monoclinic Al₄PtNi (P2/m, #10) by EAM (force field) (remark: doubtful: it relaxed to a cell whose proportions differ from the given one's by over 8%) → volume 14.8 Å^3/atom